Calculated properties

Task: estimate the DFT (LDA) result for AgMn₂Hf₃ [P4/mmm].
Answer: formation energy -0.16 eV/atom

Task: estimate the RPA@r2SCAN result for AlAuPdHf [F4̄3m].
Answer: formation energy -0.65 eV/atom

Task: estimate the optPBE-vdW result for PbZnTe2 [I-42d].
Answer: formation energy -0.30 eV/atom

Q: What does PET-OMat-S (machine-learned potential) give for V9S8 [P1]?
A: The formation energy is -0.92 eV/atom.

Task: estimate the SevenNet-l3i5 (machine-learned potential) result for BiIn₅Cu₂Ni₂ [P3m1].
Answer: formation energy -0.04 eV/atom

Q: What does r2SCAN+rVV10 give for AuCo₃Hf₄ [Pm] (remark: doubtful: it includes the strain energy of another functional's geometry)?
A: The formation energy is -0.31 eV/atom.

Q: What does MACE-MPA-0 (machine-learned potential) give for Nb₂Ca₃O₈ [R3̄m]?
A: The formation energy is -2.97 eV/atom.

Q: What does DFT (PBEsol) give for ScZr4TiGe4 [P4/m]?
A: The formation energy is -0.86 eV/atom.